| formula | theory | distance to the nearest Fe atom (at the easiest hop's saddle) [Å] | height above the clean surface's outermost atom (at the easiest hop's saddle) [Å] | Bader charge (at the easiest hop's saddle) [e] | magnitude of its Hirshfeld spin moment (at the easiest hop's saddle) [μB] |
|---|---|---|---|---|---|
| N_1 on Fe(100) | RPBE | 1.81 | 0.23 | -1.15 | 0.04 |